First-principles data

Task: estimate the DFT-r2SCAN result for a neutral Ti monovacancy (VTi) in Ru1 Ta1 Ti1 W1 (P4mm) (32-atom supercell).
Answer: average outward relaxation of the first-neighbor shell around the defect -0.035 Å and maximum host-atom displacement 0.101 Å

Task: estimate the r²SCAN+rVV10 result for a nanosheet of Sb1 Si1 Te3 (R-3) (4 layers thick).
Answer: cleavage energy 0.31 J/m2

Task: estimate the DFT-PBEsol result for Ni1 Pt1 Sb4 (P2/m).
Answer: formation energy per atom -0.35 eV per atom

Task: estimate the DFT-HSE06 result for Fe11 Si5 (Pm-3m) (remark: doubtful: the average over energy may be far from the value at the Fermi level itself, and can even change the other way).
Answer: spin polarization near EF -40.20 %

Task: estimate the DFT-HSE06 result for Ni3 Rh1 Ta2 (Amm2).
Answer: calculated band-gap energy 0.00 eV

Q: What does r²SCAN+SOC give for SrCuGaSi2 (I-4m2) (remark: doubtful: it includes the strain energy of another functional's geometry)?
A: The formation energy per atom is -0.34 eV per atom.

Q: What does PET-OMAD-S (machine-learned potential) give for C2 Hf1 P2 Zr5 (Amm2)?
A: The polycrystalline transverse sound velocity is 3.648 km/s and the Debye temperature from elastic constants is 477.1 K.

Q: What does HSEsol give for the (010) surface plane of O4 Ti1 V1 (Imm2) (thickness t = 3.8 Å)?
A: The calculated band-gap energy is 1.85 eV.

Task: estimate the r²SCAN+D3(BJ)-ATM result for the (100) surface plane of Mg1 Pd1 Sr1 (Pnma) (thickness t = 7.5 Å).
Answer: density of states N(E) averaged over approximately EF ± 0.2 eV 0.410 states/eV per atom

Q: What does DFT-r2SCAN give for the (311) surface plane of γ′-trinickel aluminide (thickness t = 5.3 Å)?
A: The magnetic moment per atom is 0.30 μB per atom.

Q: What does DFT-HSE06 give for GaNbO4 (Pnc2)?
A: The calculated band-gap energy is 4.80 eV.

Task: estimate the TM result for Pb substituting for Nb in HfNb2Mo8 (C2/m) (25% Pb).
Answer: density of states N(E) averaged over approximately EF ± 0.4 eV 0.661 states/eV per atom

Q: What does DFT (LDA) give for Co1 In4 Ir1 (I422) (remark: doubtful: it includes the strain energy of another functional's geometry)?
A: The formation energy referenced to the I4/mcm phases of IrIn2 and CoIn2 is 14.69 meV per atom.

Task: estimate the DFT-HSE06 result for the (110) surface of ZrIrCoZn (F-43m) (6.5 Å film).
Answer: calculated band-gap energy 0.00 eV

Q: What does DFT-PBEsol give for the (010) surface plane of O6 Ta2 V1 (C2/m) (thickness t = 3.7 Å)?
A: The surface energy σ is 0.85 J/m2.

Q: What does mBEEF give for Fe3 Mg1 O4 (Pm-3m)?
A: The magnetic moment per atom is 1.50 μB per atom.